At the r2SCAN+SOC level, Hf substituting for Nb in Ti3NbGe8 [C222] (1 in 4) (remark: doubtful: it includes the strain energy of another functional's geometry) shows a substitution energy of -0.2 eV. At the HSE06+D3(BJ) level, Bi substituting for Te (5-fold site) in beta-TeI [C2/m] (1 in 12) (remark: doubtful: it includes the strain energy of another functional's geometry) shows a substitution energy of -0.1 eV. At the SevenNet-l3i5 (machine-learned potential) level, a Zn_Sn center in orthorhombic Sn2Ca5Sb [Fmmm, #69] (1 out of 8) shows a substitution energy of 1.0 eV. At the PET-OMAD-S (machine-learned potential) level, a vanadium-on-Mo substitution in tetragonal MoBi2O6 [P4_2/mnm, #136] (1 out of 4) shows a substitution energy of 0.1 eV. At the r²SCAN level, Pb substituting for Zr (site 2 of 2) in SrHfZr2N4 [R3m] (1 in 8) shows a substitution energy of 6.7 eV. According to r²SCAN, a Li_Si center (site 1 of 2) in coesite (silicon dioxide) (1 out of 8) has a substitution energy of 10.3 eV. According to GGA-PBEsol, Cd substituting for Ge (6-fold site) in Al6Ge5 [R-3c] (1 in 20) has a substitution energy of 1.2 eV. According to mBEEF, a Bi_Se center (site 3 of 4) in monoclinic Hf5S4Se4Te2 [Cm, #8] (1 out of 8) (remark: doubtful: it includes the strain energy of another functional's geometry) has a substitution energy of 2.9 eV.